Calculated properties

We ran DFT (PBE) on Fe4SbAs3S4 [P1, no. 1] (remark: doubtful) and found that its harmonic average of the effective mass of holes over crystal directions is 1.553 m_0.

When Zr replacing Hf (site 2 of 2) in Hf2GeSiO8 [I-4, no. 82] (1 in 4) is calculated with HSE06@PBE, the calculated largest gap near EF is 6.357 eV and the calculated occupied-unoccupied gap is 6.357 eV.

When a 2D slab of HfSnSe2Te2 [Pm, no. 6] (2 layers) is calculated with rev-vdW-DF2, the DOS near EF (about ±0.2 eV) is 0.221 states/eV per atom.

We ran DFT (PBE) on a (11-20) slab of Sn4PbS3Te2 [R3m, no. 160] (4.3 Å film) and found that its mean NN distance is 2.746 Å, its slab thickness d between the centres of the outermost atoms is 2.314 Å and its shortest nearest-neighbor distance is 2.627 Å.